Simulation summary

1. Ru₂Ge₃ (R3̄c, #167), +1% biaxial strain parallel to (101̄0), zero out-of-plane strain: MACE-MPA-0 (machine-learned potential) energy difference ΔE with respect to the unstrained lattice 3.317 meV/atom, average in-plane stress (tensile positive) 3.075 GPa
2. CdPb₄Se₅ (I4/mmm, #139), (110) biaxial strain, ε = -1%: MACE-MPA-0 (machine-learned potential) energy difference ΔE with respect to the unstrained lattice 1.998 meV/atom, average in-plane stress (tensile positive) -1.130 GPa